Relaxed structures from a DFT study of the ligand transfer O* + Hhfac → O-H* + hfac*, which hands hfac to a top Ti atom (originally bonded to 5 O) on bare rutile TiO2(110)

They can include metastable forms and reference structures, such as a clean host or a free molecule. Learned potentials proposed many of the starting structures, and made any amorphous part.

A slab (C5F6H14O80Ti36), relaxed in r2SCAN+rVV10 with the first 54 atoms held:
141
Lattice="10.9719 0 0 3.3121 10.4601 0 0 0 27.5" pbc="T T F"
H 0.693 0.504 6
H 3.074 2.247 6
H 5.455 3.991 6
H 7.835 5.734 6
H 10.216 7.477 6
H 12.597 9.221 6
H 6.201 1.511 6.433
O 2.484 1.582 6.391
O 4.865 3.325 6.391
H 8.581 3.255 6.433
H 10.962 4.998 6.433
O 7.245 5.068 6.391
H 2.371 6.741 6.433
O 9.626 6.812 6.391
H 4.751 8.485 6.433
O 12.007 8.555 6.391
H 7.132 10.228 6.433
O 3.415 10.299 6.391
O 6.676 0.872 7.001
O 9.057 2.615 7.001
O 11.438 4.358 7.001
O 2.846 6.102 7.001
O 5.227 7.845 7.001
O 7.608 9.588 7.001
Ti 0 0 8.27
Ti 5.486 0 8.27
O 9.032 0.152 8.27
O 4.321 1.591 8.27
Ti 2.381 1.743 8.27
Ti 7.867 1.743 8.27
O 11.413 1.895 8.27
O 6.701 3.335 8.27
Ti 4.761 3.487 8.27
Ti 10.247 3.487 8.27
O 2.821 3.639 8.27
O 9.082 5.078 8.27
Ti 1.656 5.23 8.27
Ti 7.142 5.23 8.27
O 5.202 5.382 8.27
O 11.463 6.821 8.27
Ti 4.037 6.973 8.27
Ti 9.523 6.973 8.27
O 7.583 7.125 8.27
O 2.871 8.565 8.27
Ti 6.417 8.717 8.27
Ti 11.903 8.717 8.27
O 9.963 8.869 8.27
O 5.252 10.308 8.27
O 6.676 0.872 9.538
O 9.057 2.615 9.538
O 11.438 4.358 9.538
O 2.846 6.102 9.538
O 5.227 7.845 9.538
O 7.608 9.588 9.538
O 2.4 1.73 10.315
O 4.774 3.468 10.305
O 7.163 5.221 10.3
O 9.541 6.962 10.303
O 11.924 8.706 10.3
O 3.343 10.454 10.307
Ti 6.012 4.277 11.45
O 8.644 0.697 11.548
Ti 1.268 0.804 11.501
Ti 3.627 2.531 11.489
O 4.811 5.925 11.544
Ti 8.399 6.026 11.463
O 7.193 7.667 11.548
Ti 10.785 7.772 11.459
O 9.574 9.411 11.547
Ti 13.173 9.523 11.454
O 4.744 1.026 11.567
O 11.022 2.44 11.56
O 7.121 2.77 11.553
O 2.429 4.181 11.557
O 9.5 4.515 11.551
O 11.883 6.259 11.552
O 3.293 8 11.556
O 5.673 9.741 11.568
Ti 6.732 0.808 11.68
Ti 9.109 2.555 11.678
Ti 11.49 4.298 11.677
Ti 2.902 6.04 11.675
Ti 5.281 7.782 11.68
Ti 7.664 9.525 11.68
O 4.787 3.494 12.834
O 7.158 5.223 12.84
O 9.537 6.965 12.842
O 11.913 8.705 12.834
O 3.316 10.445 12.84
O 2.406 1.729 12.865
O 6.711 0.848 13.525
O 9.066 2.612 13.523
O 11.44 4.361 13.52
O 2.867 6.088 13.52
O 5.254 7.811 13.526
O 7.64 9.556 13.525
Ti 10.965 0.001 14.643
Ti 4.769 3.492 14.627
Ti 7.158 5.218 14.632
Ti 9.54 6.96 14.635
Ti 11.921 8.704 14.626
Ti 2.425 1.717 14.706
O 9.061 0.095 14.934
O 4.344 1.629 14.898
O 11.447 1.848 14.894
O 2.877 3.604 14.901
O 2.846 8.582 14.936
O 5.229 10.315 14.917
Ti 7.868 1.741 15.002
O 6.699 3.37 14.962
Ti 10.264 3.474 14.992
O 9.074 5.103 14.976
Ti 1.674 5.227 14.987
O 5.258 5.338 14.971
O 11.445 6.842 14.962
Ti 4.05 6.972 15.009
O 7.633 7.071 14.977
Ti 6.439 8.696 14.998
O 10.006 8.809 14.976
Ti 8.818 10.442 15.006
O 6.687 0.87 16.072
O 9.104 2.568 16.078
O 11.491 4.301 16.074
O 2.856 6.088 16.067
O 5.234 7.852 16.077
O 7.604 9.6 16.071
H 1.276 0.362 16.976
O 2.367 1.703 16.973
O 0.341 0.107 17.213
F 3.746 3.819 17.729
C 1.831 2.413 17.843
F 12.098 10.361 17.86
C 10.848 1.036 18.029
C 11.519 2.163 18.39
C 2.679 3.537 18.473
C 9.526 0.646 18.673
F 1.975 4.645 18.679
F 8.833 1.717 19.047
H 11.078 2.851 19.095
F 3.113 3.09 19.668
F 13.105 10.376 19.773

A slab (C5F6H14O80Ti36), relaxed in r2SCAN+rVV10 with the first 54 atoms held:
141
Lattice="10.9719 0 0 3.3121 10.4601 0 0 0 27.5" pbc="T T F"
H 0.693 0.504 6
H 3.074 2.247 6
H 5.455 3.991 6
H 7.835 5.734 6
H 10.216 7.477 6
H 12.597 9.221 6
H 6.201 1.511 6.433
O 2.484 1.582 6.391
O 4.865 3.325 6.391
H 8.581 3.255 6.433
H 10.962 4.998 6.433
O 7.245 5.068 6.391
H 2.371 6.741 6.433
O 9.626 6.812 6.391
H 4.751 8.485 6.433
O 12.007 8.555 6.391
H 7.132 10.228 6.433
O 3.415 10.299 6.391
O 6.676 0.872 7.001
O 9.057 2.615 7.001
O 11.438 4.358 7.001
O 2.846 6.102 7.001
O 5.227 7.845 7.001
O 7.608 9.588 7.001
Ti 0 0 8.27
Ti 5.486 0 8.27
O 9.032 0.152 8.27
O 4.321 1.591 8.27
Ti 2.381 1.743 8.27
Ti 7.867 1.743 8.27
O 11.413 1.895 8.27
O 6.701 3.335 8.27
Ti 4.761 3.487 8.27
Ti 10.247 3.487 8.27
O 2.821 3.639 8.27
O 9.082 5.078 8.27
Ti 1.656 5.23 8.27
Ti 7.142 5.23 8.27
O 5.202 5.382 8.27
O 11.463 6.821 8.27
Ti 4.037 6.973 8.27
Ti 9.523 6.973 8.27
O 7.583 7.125 8.27
O 2.871 8.565 8.27
Ti 6.417 8.717 8.27
Ti 11.903 8.717 8.27
O 9.963 8.869 8.27
O 5.252 10.308 8.27
O 6.676 0.872 9.538
O 9.057 2.615 9.538
O 11.438 4.358 9.538
O 2.846 6.102 9.538
O 5.227 7.845 9.538
O 7.608 9.588 9.538
O 2.407 1.727 10.314
O 4.776 3.462 10.307
O 7.166 5.212 10.3
O 9.548 6.957 10.302
O 11.927 8.698 10.3
O 3.345 10.449 10.305
Ti 13.174 9.515 11.449
O 8.647 0.691 11.54
Ti 1.275 0.802 11.49
Ti 3.634 2.526 11.5
Ti 6.011 4.272 11.454
O 4.815 5.92 11.543
Ti 8.401 6.019 11.459
O 7.196 7.663 11.539
Ti 10.787 7.766 11.463
O 9.579 9.407 11.538
O 4.745 1.021 11.572
O 11.024 2.435 11.553
O 7.123 2.764 11.559
O 2.433 4.18 11.554
O 9.505 4.51 11.558
O 11.887 6.254 11.559
O 3.296 7.996 11.555
O 5.678 9.739 11.569
Ti 6.738 0.804 11.677
Ti 9.112 2.551 11.678
Ti 11.497 4.29 11.678
Ti 2.905 6.037 11.678
Ti 5.286 7.779 11.674
Ti 7.67 9.518 11.675
O 4.788 3.487 12.84
O 7.163 5.226 12.834
O 9.54 6.966 12.841
O 11.919 8.708 12.84
O 3.316 10.439 12.835
O 2.391 1.736 12.865
O 6.719 0.826 13.523
O 9.074 2.59 13.524
O 11.456 4.343 13.524
O 2.872 6.087 13.524
O 5.259 7.811 13.519
O 7.657 9.539 13.521
Ti 4.807 3.458 14.642
Ti 7.163 5.215 14.625
Ti 9.543 6.96 14.634
Ti 11.925 8.7 14.632
Ti 3.341 10.428 14.627
Ti 2.376 1.741 14.707
O 4.33 1.606 14.881
O 11.433 1.825 14.911
O 6.714 3.358 14.92
O 2.885 3.597 14.928
O 5.27 5.331 14.949
O 5.237 10.308 14.89
O 9.076 0.083 14.978
Ti 7.904 1.714 15.001
Ti 10.266 3.474 15.005
O 9.081 5.104 14.962
Ti 1.672 5.219 14.997
O 11.454 6.842 14.963
Ti 4.061 6.943 15.007
O 7.642 7.072 14.975
O 2.857 8.575 14.956
Ti 6.436 8.688 14.986
O 10.013 8.81 14.989
Ti 8.82 10.442 14.991
O 6.666 0.891 16.078
O 9.083 2.589 16.071
O 11.477 4.319 16.071
O 2.875 6.067 16.075
O 5.254 7.83 16.065
O 7.591 9.618 16.073
O 2.449 1.739 16.97
H 3.534 3.088 16.971
O 4.469 3.345 17.207
F 4.386 10.085 17.738
C 2.988 1.032 17.841
F 6.995 3.561 17.853
C 4.938 2.419 18.024
C 4.271 1.289 18.386
C 5.457 10.368 18.476
C 6.258 2.813 18.667
F 6.162 9.262 18.681
F 6.953 1.744 19.04
H 4.716 0.605 19.092
F 1.716 0.357 19.673
F 5.988 3.543 19.767

A slab (C5F6H14O80Ti36), relaxed in r2SCAN+rVV10 with the first 54 atoms held:
141
Lattice="10.9719 0 0 3.3121 10.4601 0 0 0 27.5" pbc="T T F"
H 0.693 0.504 6
H 3.074 2.247 6
H 5.455 3.991 6
H 7.835 5.734 6
H 10.216 7.477 6
H 12.597 9.221 6
H 6.201 1.511 6.433
O 2.484 1.582 6.391
O 4.865 3.325 6.391
H 8.581 3.255 6.433
H 10.962 4.998 6.433
O 7.245 5.068 6.391
H 2.371 6.741 6.433
O 9.626 6.812 6.391
H 4.751 8.485 6.433
O 12.007 8.555 6.391
H 7.132 10.228 6.433
O 3.415 10.299 6.391
O 6.676 0.872 7.001
O 9.057 2.615 7.001
O 11.438 4.358 7.001
O 2.846 6.102 7.001
O 5.227 7.845 7.001
O 7.608 9.588 7.001
Ti 0 0 8.27
Ti 5.486 0 8.27
O 9.032 0.152 8.27
O 4.321 1.591 8.27
Ti 2.381 1.743 8.27
Ti 7.867 1.743 8.27
O 11.413 1.895 8.27
O 6.701 3.335 8.27
Ti 4.761 3.487 8.27
Ti 10.247 3.487 8.27
O 2.821 3.639 8.27
O 9.082 5.078 8.27
Ti 1.656 5.23 8.27
Ti 7.142 5.23 8.27
O 5.202 5.382 8.27
O 11.463 6.821 8.27
Ti 4.037 6.973 8.27
Ti 9.523 6.973 8.27
O 7.583 7.125 8.27
O 2.871 8.565 8.27
Ti 6.417 8.717 8.27
Ti 11.903 8.717 8.27
O 9.963 8.869 8.27
O 5.252 10.308 8.27
O 6.676 0.872 9.538
O 9.057 2.615 9.538
O 11.438 4.358 9.538
O 2.846 6.102 9.538
O 5.227 7.845 9.538
O 7.608 9.588 9.538
O 2.402 1.727 10.315
O 4.776 3.466 10.305
O 7.166 5.216 10.301
O 9.545 6.957 10.303
O 11.927 8.702 10.3
O 3.345 10.452 10.307
O 8.644 0.693 11.544
Ti 1.27 0.801 11.502
Ti 3.627 2.528 11.489
Ti 6.013 4.275 11.45
O 4.813 5.922 11.541
Ti 8.401 6.023 11.464
O 7.195 7.664 11.539
Ti 10.786 7.771 11.46
O 9.577 9.409 11.54
Ti 13.175 9.52 11.454
O 4.742 1.023 11.57
O 11.022 2.438 11.555
O 7.124 2.768 11.555
O 2.433 4.182 11.554
O 9.503 4.512 11.56
O 11.885 6.256 11.559
O 3.296 8 11.56
O 5.676 9.74 11.574
Ti 6.733 0.807 11.674
Ti 9.111 2.55 11.679
Ti 11.494 4.294 11.68
Ti 2.902 6.039 11.68
Ti 5.284 7.777 11.678
Ti 7.666 9.519 11.676
O 4.792 3.488 12.835
O 7.157 5.224 12.84
O 9.536 6.967 12.842
O 11.912 8.707 12.834
O 3.315 10.447 12.84
O 2.395 1.743 12.865
O 6.709 0.84 13.52
O 9.073 2.595 13.525
O 11.456 4.344 13.524
O 2.875 6.087 13.524
O 5.268 7.799 13.525
O 7.651 9.536 13.522
Ti 4.794 3.459 14.627
Ti 7.161 5.215 14.632
Ti 9.541 6.96 14.634
Ti 11.922 8.703 14.625
Ti 3.336 10.42 14.642
Ti 2.396 1.756 14.707
O 9.07 0.082 14.949
O 4.336 1.616 14.889
O 11.443 1.832 14.929
O 2.893 3.608 14.911
O 2.855 8.57 14.92
O 5.246 10.314 14.881
Ti 7.897 1.721 15.008
O 6.706 3.361 14.957
Ti 10.261 3.478 14.998
O 9.075 5.103 14.963
Ti 1.672 5.218 15.005
O 5.264 5.329 14.979
O 11.448 6.84 14.962
Ti 4.062 6.939 15.002
O 7.634 7.07 14.99
Ti 6.438 8.7 14.993
O 10.007 8.806 14.976
Ti 8.83 10.442 14.986
O 6.692 0.851 16.066
O 9.091 2.586 16.076
O 11.472 4.318 16.071
O 2.872 6.079 16.072
O 5.221 7.871 16.079
O 7.594 9.624 16.074
H 0.763 1.061 16.974
O 2.378 1.689 16.969
O 0.237 0.249 17.214
F 4.808 2.365 17.731
C 2.89 0.964 17.841
F 13.558 8.364 17.855
C 4.293 9.983 18.03
C 5.571 10.279 18.39
C 4.217 1.431 18.472
F 5.06 0.426 18.679
C 3.516 8.845 18.673
F 4.323 7.86 19.056
H 6.091 9.651 19.097
F 3.92 1.979 19.668
F 13.866 9.326 19.767
